Computed values

Within r²SCAN, inverse Heusler Mn$_2$RuSn is found to have a largest atomic moment of 3.78 μB, a magnetisation of 0.00 T, a size of the spin polarisation at Fermi level of 0.0 % and a lead of parallel spins over the best other order of -21 meV per magnetic atom.
CsK$_2$FeH$_6$ [I4/mmm] was studied in r²SCAN, where its largest atomic moment equals 0.87 μB, its magnetisation equals 0.00 T and its lead of parallel spins over the best other order equals -339 meV per magnetic atom.
Within r²SCAN, Cr$_2$NbWO$_8$ [Cmmm] (remark: the magnetic order is undecided) is found to have a largest atomic moment of 2.39 μB, a magnetisation of 0.00 T, a size of the spin polarisation at Fermi level of 0.0 % and a lead of parallel spins over the best other order of -3 meV per magnetic atom.
CsK$_2$Cu$_2$Cl$_7$ [Cmcm] was studied in r2SCAN+rVV10, where its largest atomic moment equals 0.34 μB, its magnetisation equals 0.00 T and its size of the spin polarisation at Fermi level equals 98 %.
Within r2SCAN+U+rVV10, NaCrPO$_4$ [P-1] is found to have a largest atomic moment of 3.05 μB, a magnetisation of 0.00 T and a lead of parallel spins over the best other order of -6 meV per magnetic atom.
Within r²SCAN, LiCu3O4 [Cmmm] is found to have a largest atomic moment of 0.56 μB, a magnetisation of 0.00 T and a lead of parallel spins over the best other order of -99 meV per magnetic atom.
Yb$_5$Pb$_3$ [P6$_3$/mcm] was studied in r²SCAN, where its largest atomic moment equals 0.21 μB, its magnetisation equals 0.06 T, its size of the spin polarisation at Fermi level equals 73 % and its lead of parallel spins over the best other order equals 0.0 meV per magnetic atom.
Within r2SCAN+rVV10, FeTa2Se6 [P-31m] is found to have a largest atomic moment of 3.51 μB, a magnetisation of 0.00 T and a lead of parallel spins over the best other order of -6 meV per magnetic atom.